Calculated properties

RbKC2O2 (Cmcm) | DFT-HSE06 | computed lowest direct bandgap: 3.424 eV
C28H16N2 (C2/c), under 6 GPa | HSE06+D3(BJ) | computed lowest direct bandgap: 2.034 eV
Rb3ClBr2 (P-3m1) | HSEsol+SOC | computed lowest direct bandgap: 5.340 eV | Voigt–Reuss–Hill shear modulus: 7.61 GPa | VRH-averaged elastic modulus E: 19.53 GPa | elastic modulus C11: 24.66 GPa | elastic modulus C12: 8.41 GPa | elastic modulus C13: 12.04 GPa
CaLaAuSSe2 (Cmcm) | DFT-HSE06 | computed lowest direct bandgap: 1.931 eV
C4H9N5 (C2/c), -1.5% biaxial strain in (001), no Poisson relaxation | B3PW91 | computed lowest direct bandgap: 7.270 eV
F (Fmmm) | HSE06+D3 | computed lowest direct bandgap: 6.016 eV
Ag6AsPO8 (R3), -4.5% biaxial strain in (10-10), no Poisson relaxation | DFT-HSE06 | computed lowest direct bandgap: 1.661 eV
Ba3SrPb2O6 (barium strontium lead oxide) (P-3m1) | PBEsol+D3(BJ) | computed lowest direct bandgap: 2.668 eV
Sn2HfF8 (C2/m) | DFT-HSE06 | computed lowest direct bandgap: 5.154 eV
Ca2HFBr2 (P-4m2) | r2SCANh | computed lowest direct bandgap: 5.521 eV
In3AlAs2Sb2 (P-4m2), +2.4% [100] uniaxial strain | DFT-HSE06 | computed lowest direct bandgap: 0.443 eV
Cs-Rb-Ag-Bi compound CsRbAgBi (Ama2) | DD-r2SCANH | computed lowest direct bandgap: 1.572 eV